Compound; Case; Functional; ZPL of the conduction-band-to-defect transition (initial charge state +3) [eV]; Relaxation energy E_rel (electron capture, initial charge +3) [eV]; Average phonon energy for electron capture in charge state +3 [meV]; Lower limit on the Huang–Rhys factor for electron capture by a center of charge +3; Classical electron capture barrier ΔE_b (initial charge +3) [eV]; Free-to-bound emission peak (radiative electron capture, initial q = +3) [eV]
sapphire (Al2O3); B-on-O substitution; DD-RSH-CAM; 5.07; 1.73; 99; 17.4; 1.62; 3.34